DFT results

crystal; symmetry; functional; formation enthalpy [eV atom⁻¹]
Cu2Al2Rh; P4/m; DFT (LDA); -0.44
ordered GaAs0.6Sb0.4; I-4m2; DFT (r2SCAN); -0.33